DFT results

trigonal CdSnPCl (space group P3m1, #156) | DFT (LDA) | V/N: 22.3 A^3/atom
rhombohedral ordered Hf0.25Zr0.75O2 (space group R-3m, #166), at 7.5 GPa | DFT-PBE | unit-cell parameter a: 3.578 Å | unit-cell parameter c: 35.06 Å | density ρ: 7.435 g/cm^3 | average nearest-neighbor distance ⟨d_NN⟩: 2.188 Å | minimum first-shell coordination distance d_min of Zr: 2.192 Å | maximum first-shell bond length around zirconium: 2.196 Å
In2Te3, sheet, on the lattice of Sb2Te3 | DFT-PBEsol (remark: doubtful) | DOS within ~0.2 eV of E_F: 0.406 states/eV per atom
cubic LiLaHfTiO6 (space group F-43m, #216), at 10 GPa | DFT-PBE (remark: doubtful) | harmonic average of the effective mass of holes over crystal directions: 1.417 mₑ
trigonal NaBiSeTe (space group P3m1, #156) | PET-OMat-S (machine-learned potential) | ΔE_f: -0.44 eV per atom
Ni2GeSi (space group P21/m), -0.8% biaxial strain in the (100) plane | MACE-MPA-0 (machine-learned potential) | V/N: 12.8 A^3/atom
rhombohedral MoCo (space group R-3m, #166) | WC | DOS within ~0.4 eV of E_F: 1.148 states/eV per atom | max. atomic spin moment m_s: 0.901 μ_B
LiIr2Sn (space group Fm-3m) | r2SCAN+rVV10 | DOS within ~0.2 eV of E_F: 0.241 states/eV per atom | average Fermi velocity: 10.41 10⁵ m/s
monoclinic Pb6MgZnSe8 (space group P2/m, #10) | DFT-PBE | V/N: 27.4 A^3/atom
orthorhombic ZrTi2Si2Ge (space group Cmmm, #65) | DFT-PBE | V/N: 16.4 A^3/atom
NiSc (space group Pm-3m), on the lattice of NiTi | DFT (r2SCAN) | DOS within ~0.2 eV of E_F: 0.542 states/eV per atom | average Fermi velocity: 6.998 10⁵ m/s | max. atomic spin moment m_s: 0.000 μ_B
orthorhombic Y2Re4SiGeC2 (space group Amm2, #38), -2.4% biaxial strain in the (001) plane | MACE-MPA-0 (machine-learned potential) | energy relative to the unstrained structure: 14.03 meV atom⁻¹ | mean biaxial stress (tension positive): -5.945 GPa